Computed values

1. K2Hg3Sb (potassium mercury antimonide) in P-6m2, hexagonal: DFT-r2SCAN atomic volume 32.8 Å3/atom